Ba₂Zn₄SiGe₃O₁₄ (Pm) / r2SCAN / mixing energy relative to BaZn₂Si₂O₇ and BaZn₂Ge₂O₇ in the Cmcm structure: 1.284 meV/atom